compound & system & method & remark & result \\
\hline
S on O's site near the interface of amorphous HfO2 on monolayer MoS2 & 5.5 Å into the amorphous HfO2 from interface 2, at a site bonded to 3 Hf & r2SCAN+rVV10 & one site in one model; not converged with the cell's size; its depth differs with its charge; the same calculation in HSE06 missed its lab check & effective electron correlation energy, U_eff, of the defect in charge state +3 -0.47 eV; effective electron correlation energy, U_eff, of the defect in charge state +2 1.28 eV; effective electron correlation energy, U_eff, of the defect in charge state +1 -0.88 eV \\
interstitial H near the interface of SiO2 on Si(111) & 2.0 Å into the amorphous SiO2 from interface 1, bonded to 1 O at charge +1, bonded to 1 Si at charge -1 & DFT-HSE06 & one site in one model; its rebonding leaves an atom further out short of a bond; the defect moves or rebonds away from this site; its depth differs with its charge; this method missed its lab check & effective electron correlation energy, U_eff, of the defect in charge state 0 0.39 eV \\
V_C near the interface of SiO$_{2}$ on the 4H polytype of SiC, (1$\bar{1}$00) face & in 4H-SiC, 2.0 Å from interface 1, site coordinated by 4 Si & DFT-HSE06 & one site in one model; this method missed its lab check & effective electron correlation energy, U_eff, of the defect in charge state -1 -0.01 eV \\
silicon monovacancy near the interface of Al$_{2}$O$_{3}$ with the (001) face of silicon & 3.0 Å into the Si from interface 2, the lower (001) face of Si against Al2O3, at a site bonded to 4 Si & TASK & one site in one model; includes a wider rearrangement of the stack; a broken-symmetry spin state; the same calculation in HSE06 missed its lab check & effective electron correlation energy, U_eff, of the defect in charge state -1 0.25 eV \\
O vacancy near the interface of amorphous SiO$_{2}$ on monolayer MoS$_{2}$ & layer: amorphous SiO$_{2}$, distance from interface 2: 3.2 Å, bonded atoms: 2 Si & r2SCAN+rVV10 & one site in one model; not converged with the cell's size; the same calculation in HSE06 missed its lab check & effective electron correlation energy, U_eff, of the defect in charge state +1 -0.62 eV \\
interstitial oxygen close to the interface between Al$_{2}$O$_{3}$ and Al$_{0.25}$Ga$_{0.75}$N(0001) & 0.9 Å into the amorphous Al2O3 from interface 1, the Ga face, (0001), of Al0.25Ga0.75N against Al2O3, bonded to 3 Al at charge +1, bonded to 3 Al at charge -2 & TASK & one site in one model; the defect moves or rebonds away from this site; the same calculation in HSE06 missed its lab check & effective electron correlation energy, U_eff, of the defect in charge state -1 -0.04 eV \\
extra O atom at an interstitial site near the amorphous Al$_{2}$O$_{3}$/amorphous InGa$_{3}$Zn$_{2}$O$_{8}$ interface & 0.8 Å from interface 1 on the a-InGa$_{3}$Zn$_{2}$O$_{8}$ side, q = +1: 1 O + 1 Zn neighbours, q = -2: 1 Al + 1 Ga + 1 Zn neighbours & DFT-HSE06 & one site in one model; includes a wider rearrangement of the stack; the defect moves or rebonds away from this site; not converged with the cell's size; its depth differs with its charge; this method missed its lab check & effective electron correlation energy, U_eff, of the defect in charge state -1 -1.27 eV \\
an N vacancy near the interface of Si3N4 on Si(111) & 0.8 Å into the amorphous Si3N4 from interface 1, at a site bonded to 3 Si & DFT-r2SCAN & one site in one model; the same calculation in HSE06 missed its lab check & effective electron correlation energy, U_eff, of the defect in charge state 0 -0.21 eV \\
O vacancy near the interface of amorphous Al$_{2}$O$_{3}$ on monolayer WSe$_{2}$ & layer: amorphous Al$_{2}$O$_{3}$, distance from interface 2: 2.5 Å, bonded atoms: 3 Al & r2SCAN+rVV10 & one site in one model; not converged with the cell's size; a lower structure may be missing; the same calculation in HSE06 missed its lab check & effective electron correlation energy, U_eff, of the defect in charge state +1 -0.75 eV \\
N on O's site in amorphous In-Zn oxide (In:Zn = 5:1) & at an O site originally bonded to In at 2.05 Å, In at 2.09 Å, In at 2.09 Å & DFT-HSE06 & a learned potential made the glass; not checked against measurements, and a related check on crystals missed; a single hole may be bound too weakly; one site in one model; may include the glass's own relaxation; includes a lasting rearrangement of the glass & effective electron–electron correlation energy U -0.74 eV \\
extra O atom at an interstitial site near the amorphous SiO$_{2}$/amorphous InGaZnO$_{4}$ interface & 1.8 Å deep in the amorphous SiO$_{2}$ measured from interface #1, number of Si bonds 2 for charge +2 e and 2 for charge -2 e & TASK & one site in one model; includes a wider rearrangement of the stack; the defect moves or rebonds away from this site; not converged with the cell's size; an unsure charge correction; its depth differs with its charge; the same calculation in HSE06 missed its lab check & effective electron correlation energy, U_eff, of the defect in charge state +1 -0.25 eV \\
an O vacancy near the interface of SiO2 on Si3N4 (model 2) & 2.2 Å into the amorphous SiO2 from interface 1, at a site bonded to 2 Si & HISS & one site in one model; the same calculation in HSE06 missed its lab check & effective electron correlation energy, U_eff, of the defect in charge state +1 -0.38 eV; effective electron correlation energy, U_eff, of the defect in charge state 0 4.21 eV \\
O vacancy near the interface of monoclinic-phase HfO$_{2}$(001) on an amorphous SiO$_{2}$ layer & 1.5 Å into monoclinic HfO$_{2}$ from interface 1, site bonded to 3 Hf & TASK & one site in one model; a lower state of another sort isn't counted; the same calculation in HSE06 missed its lab check & effective electron correlation energy, U_eff, of the defect in charge state +1 0.68 eV \\
missing N atom near the interface of amorphous Al$_{2}$O$_{3}$ with amorphous Si$_{3}$N$_{4}$ & layer: amorphous Si$_{3}$N$_{4}$, distance from interface 2: 3.1 Å, bonded atoms: 3 Si & TASK & one site in one model; the carrier is trapped on other atoms nearby; not converged with the cell's size; the same calculation in HSE06 missed its lab check & effective electron correlation energy, U_eff, of the defect in charge state +2 -0.64 eV; effective electron correlation energy, U_eff, of the defect in charge state +1 3.45 eV \\
an N vacancy near the interface of Si3N4 on the polar faces of Al0.25Ga0.75N & 1.4 Å into the Al0.25Ga0.75N from interface 1, the metal face, (0001), of Al0.25Ga0.75N against Si3N4, at a site bonded to 4 Ga & TASK & one site in one model; the same calculation in HSE06 missed its lab check & effective electron correlation energy, U_eff, of the defect in charge state +2 -0.26 eV; effective electron correlation energy, U_eff, of the defect in charge state +1 2.86 eV; effective electron correlation energy, U_eff, of the defect in charge state 0 0.24 eV \\
C interstitial near the Al$_{2}$O$_{3}$/4H-SiC(0001) interface & d = 0.5 Å into a-Al$_{2}$O$_{3}$, interface 2 (4H-SiC C face, (000$\bar{1}$)), 1C+3Si bonded at charge +2, 2Al+1C+1Si bonded at charge -4 & TASK & one site in one model; includes a wider rearrangement of the stack; involves a charge that breaks a bond of the interface's own; the defect moves or rebonds away from this site; not converged with the cell's size; the same calculation in HSE06 missed its lab check & effective electron correlation energy, U_eff, of the defect in charge state -3 -0.06 eV \\
Ga vacancy near the SiO$_{2}$ interface on both polar faces of GaN & GaN (000$\bar{1}$) N-face against SiO$_{2}$, interface 2, 3.9 Å into GaN, site bonded to 4 N & DFT-HSE06 & one site in one model; the defect moves or rebonds away from this site; not converged with the cell's size; an unsure charge correction; this method missed its lab check & effective electron correlation energy, U_eff, of the defect in charge state +3 1.06 eV; effective electron correlation energy, U_eff, of the defect in charge state +2 0.27 eV \\
interstitial H in the GeO$_{2}$/Ge(110) interface region & 4.8 Å deep in the amorphous GeO$_{2}$ measured from interface #2, number of O bonds 1 for charge +1 e and 1 for charge -1 e & HISS & one site in one model; the H stays a proton, with its electrons on the stack's own atoms; its depth differs with its charge; the same calculation in HSE06 missed its lab check & effective electron correlation energy, U_eff, of the defect in charge state 0 -0.91 eV \\
H_i near the interfaces of HfO$_{2}$ with a SiO$_{2}$ interlayer on Si(110) & 1.2 Å into the Si from interface 1, the upper (110) face of Si against SiO2, bonded to 1 O at charge +1, bonded to 1 Si at charge -1 & DFT-HSE06 & one site in one model; its depth differs with its charge; this method missed its lab check & effective electron correlation energy, U_eff, of the defect in charge state 0 -0.05 eV \\
interstitial O in amorphous In-Ga-Zn oxide (In:Ga:Zn = 10:1:1) & at a site where it rests at charge 0 as a peroxide ion, with O bonded to In at 2.17 Å, In at 2.21 Å, and O bonded to In at 2.16 Å, In at 2.24 Å & HISS & a learned potential made the glass; not checked against measurements, and a related check on crystals missed; a single hole may be bound too weakly; one site in one model; includes a lasting rearrangement of the glass & effective electron–electron correlation energy U -1.21 eV \\
interstitial oxygen in amorphous indium gallium oxide (In:Ga = 1:1) & site hosting a peroxo group at defect charge 0, one O having Ga and In neighbors at 1.94 and 2.27 Å respectively, its partner two Ga at 1.89 and 2.07 Å & DFT-HSE06 & a learned potential made the glass; not checked against measurements, and a related check on crystals missed; a single hole may be bound too weakly; one site in one model & effective electron–electron correlation energy U -0.98 eV \\
extra O atom at an interstitial site near the amorphous HfO$_{2}$/amorphous InGa$_{3}$Zn$_{2}$O$_{8}$ interface & 3.4 Å from interface 2 in a-HfO$_{2}$, coordinated by 2 Hf and 1 O in the +2 charge state and by 3 Hf in the -2 charge state & DFT-HSE06 & one site in one model; includes a wider rearrangement of the stack; the defect moves or rebonds away from this site; not converged with the cell's size; its depth differs with its charge; this method missed its lab check & effective electron correlation energy, U_eff, of the defect in charge state 0 0.21 eV \\
W_Hf near the a-HfO$_{2}$/monolayer WS$_{2}$ interface & layer: amorphous HfO$_{2}$, distance from interface 1: 2.2 Å, bonded atoms: 7 O & r2SCAN+rVV10 & one site in one model; the defect moves or rebonds away from this site; not converged with the cell's size; its depth differs with its charge; the same calculation in HSE06 missed its lab check & effective electron correlation energy, U_eff, of the defect in charge state +1 0.36 eV; effective electron correlation energy, U_eff, of the defect in charge state 0 -0.24 eV \\
W_Hf near the a-HfO$_{2}$/monolayer WSe$_{2}$ interface & layer: amorphous HfO$_{2}$, distance from interface 1: 3.4 Å, bonded atoms: 6 O & TASK & one site in one model; the same calculation in HSE06 missed its lab check & effective electron correlation energy, U_eff, of the defect in charge state +1 0.41 eV; effective electron correlation energy, U_eff, of the defect in charge state 0 0.81 eV; effective electron correlation energy, U_eff, of the defect in charge state -1 0.29 eV \\